First-principles data

| compound | space group | case | functional | net spin moment [μB/atom] |
|---|---|---|---|---|
| AgPd2V | I4/mmm | at the lattice parameters of VPd2Cu | r2SCAN | 0.0 |